First-principles data

[DFT (r2SCAN)] Li/Ge (110) contact: areal energy density of the interface = -1.75 J m⁻²
[DFT (r2SCAN)] NiGe/Si (110) contact: areal energy density of the interface = 0.650 J m⁻²